Computed values

SiGe (space group F-43m) doped with 2.2×10²⁰ cm⁻³ Al occupying 0.926% of the Si sublattice, ordered alloy, periodic dopants in charge state q = 0, undoped lattice parameters from r2SCAN, w/o SOC | TASK on r2SCAN geometries (remark: not checked against measurements) | Fermi level below the valence band edge (undoped host with as many holes in rigid bands) 0.153 eV | density of states at the Fermi level (undoped host with as many holes in rigid bands) 2.2e+21 per eV per cm³
WS₂ (2H polytype, P63/mmc) containing 7.7×10²⁰ As atoms per cm³ on 2.08% of its S lattice sites, bulk layered material, ordered neutral dopants, lattice constants fixed at pristine r2SCAN+rVV10 values, SOC neglected | HSE06 on r2SCAN+rVV10 geometries (remark: not checked against measurements) | Fermi level below the valence band edge (undoped host with as many holes in jellium) 0.469 eV